Computed values

crystal; case; functional; remark; stable charge state q for any EF in the a-InGaZnO4 gap [e]
oxygen vacancy with incorporated hydrogen near the interface between amorphous HfO2 and the amorphous InGaZnO4 beneath it; 0.0 Å deep in a-HfO2, measured from interface 1; r2SCAN meta-GGA; "one site in one model; shallow levels aren't counted; the passivant doesn't stay bonded at the defect; includes a wider rearrangement of the stack; its depth differs with its charge"; 3
V_O defect in the interface region of a-Al2O3 on a-InGaZnO4; a-Al2O3 side, 0.6 Å from interface 1, site with 3 Al nearest neighbors; HISS; "one site in one model; shallow levels aren't counted; a lower structure may be missing"; 2